DFT results

crystal, space group, case, theory, result
Ir2RhAl8, "Immm, orthorhombic", -, HSE12s, theoretical band-gap energy 0.00 eV
FeRu2B3, "R32, rhombohedral", -, rVV10, atomic volume 9.7 Å³ per atom
NaLiCO3, P63/mmc, -, DD-r2SCANH, theoretical band-gap energy 7.65 eV
TaSe2, "R-3m, rhombohedral", "two-dimensional crystal, 3 layers thick", r2SCAN+D3(BJ), energy of cleavage 0.47 J/m^2